Calculated properties

Q: What does rev-vdW-DF2 give for the band of the skeletal bend at N bonded to two C and Hf (mixed with the skeletal bend at Hf bonded to three N and Si; Hf-N stretch of N bonded to two C and Hf; the lower in wavenumber of 2 such; one mode per cell) at the reacting site after the step Si-H* + Hf(NEtMe)4 → Si-Hf(NEtMe)3* + HNEtMe on H–Si(100)(2×1) with one Si–H bond per dimer atom (1.2 nm² surface cell) (remark: the product may have lower forms)?
A: The harmonic wavenumber is 378 cm-1.

Task: estimate the PBEsol at r²SCAN's lattice result for P(Si)-F(i) in alpha-quartz silicon(IV) oxide (charge +1, C1 symmetry, local vibrational mode: the only one, mainly a stretch of O-P) (remark: its lab check passed, but had no case like this; may lie within the host's longitudinal optical band).
Answer: harmonic wavenumber 1220 cm-1